AlB2-type yttrium diboride (P6/mmm), Na_Y, 1-in-8 replacement | DFT-PBEsol | DOS within ~0.4 eV of EF: 0.301 states/eV per atom
Ti2TaRu4Al intermetallic (R3m), Sc_Ta, 1-in-4 replacement | DFT-PBEsol | DOS within ~0.4 eV of EF: 0.376 states/eV per atom